Simulation summary

amorphous Hf53Al27Si20 oxide; r2SCAN+rVV10 (remark: a learned potential made the glass); harmonic specific heat at 100 K: 0.137 J/(g K); harmonic specific heat at 150 K: 0.212 J/(g K); harmonic specific heat at 200 K: 0.274 J/(g K); harmonic specific heat at 250 K: 0.323 J/(g K); harmonic specific heat at 300 K: 0.361 J/(g K); harmonic specific heat at 400 K: 0.413 J/(g K)